Crystal, Space group, System, Functional, Remark, Result
TiHf2NbO8, Cmmm, "neutral O vacancy (next to 2 Hf and 1 Nb), 24-atom cell", PBEsol+DMFT, doubtful: the cell's symmetry or starting geometry may have kept it from a lower structure, largest screened d-shell local moment in the paramagnetic phase 0.933 Bohr magnetons; largest instantaneous d-shell moment m_inst 1.389 Bohr magnetons
RuNi2Cu3, Pm, -, PBEsol+DMFT, -, largest screened d-shell local moment in the paramagnetic phase 0.311 Bohr magnetons; largest instantaneous d-shell moment m_inst 1.543 Bohr magnetons; quasiparticle mass enhancement 1/Z 1.538